DFT results

ZrPt6In (P4/mmm) | DFT-r2SCAN | average Bader volume of Zr 11.3 Å3 | average Bader volume of Pt 17.6 Å3 | average Bader volume of In 13.1 Å3
Mg7In2 (P-31m) | DFT-r2SCAN | average Bader volume of Mg 17.6 Å3 | average Bader volume of In 41.0 Å3